Simulation summary

Within rev-vdW-DF2, hexagonal Mo3WSe8 [P-6m2] ((0001) plane strained biaxially by -3%, remaining dimensions unchanged) (remark: doubtful) is found to have a reciprocal of the direction-averaged inverse hole effective mass of 0.721 mₑ.
Within r2SCAN+D3(BJ), rhombohedral C3H12AlN [R3m] (+3.6% (11-20) biaxial strain) (remark: doubtful) is found to have a reciprocal of the direction-averaged inverse hole effective mass of 3.335 mₑ.
orthorhombic MgHg3S2Se2 [Cmm2] was studied in DFT (r2SCAN), where its reciprocal of the direction-averaged inverse hole effective mass equals 0.177 mₑ and its median optical transition energy E_med equals 3.802 eV.
Within DFT (PBEsol), monoclinic Al2Ga5InAs8 [C2] (under 4.5 GPa pressure) is found to have a reciprocal of the direction-averaged inverse hole effective mass of 0.147 mₑ.
Within DFT (r2SCAN), monoclinic Al2Mg3P4 [C2/c] is found to have a reciprocal of the direction-averaged inverse hole effective mass of 0.455 mₑ, a VRH shear modulus G of 30.71 GPa, an isotropic Young's modulus in the Voigt–Reuss–Hill (VRH) scheme of 77.82 GPa, a Hill-averaged Poisson ratio of 0.267 and a longitudinal sound speed in the polycrystalline material of 6.432 km/s.
Within DFT (LDA), trigonal AlGaP2 [P3m1] ((0001) plane strained biaxially by +2%, remaining dimensions unchanged) is found to have a reciprocal of the direction-averaged inverse hole effective mass of 0.379 mₑ, a strain energy per atom of 10.57 meV/atom and an average in-plane stress (tensile positive) of 4.122 GPa.
Within r2SCAN+rVV10, BaSi4O9 [C2] (remark: doubtful) is found to have a reciprocal of the direction-averaged inverse hole effective mass of 2.089 mₑ.
Within DFT (PBEsol), monoclinic SnHgLi2S2Te2 [C2] is found to have a reciprocal of the direction-averaged inverse hole effective mass of 0.324 mₑ.
Within v2-sregTM, MgIn2Te4 [Ama2] is found to have a reciprocal of the direction-averaged inverse hole effective mass of 0.525 mₑ.
C7H5Br2NO2 [P-1] (+3% uniaxial strain along [001], other dimensions held) was studied in r2SCAN+D3(BJ), where its reciprocal of the direction-averaged inverse hole effective mass equals 2.959 mₑ.
tetragonal GeO2 [I4/m] was studied in DFT (PBEsol) (remark: doubtful), where its reciprocal of the direction-averaged inverse hole effective mass equals 4.901 mₑ.
Within DFT (PBEsol), HgZn4S5 [I-4] is found to have a reciprocal of the direction-averaged inverse hole effective mass of 0.310 mₑ.